Calculated properties

When MgZrO3 (Cm) (-2.4% biaxial strain in the (001) plane) is calculated with GGA-PBE (remark: doubtful), the CBM effective mass is 1.55 m_0.

When Al3GaP2Sb2 (P-4m2) is calculated with GW (G0W0 from PBE), the computed band gap is 1.38 eV.

We ran RPBE on VLuS4 (I4_1/amd) (-1% uniaxial strain along [110]) and found that its computed band gap is 0.58 eV.

When karrooite (magnesium dititanate) (+2% biaxial strain in the (100) plane, other dimensions held) is calculated with GGA-PBEsol (remark: doubtful), the harmonic mean of the directional hole effective masses is 1.124 m_0.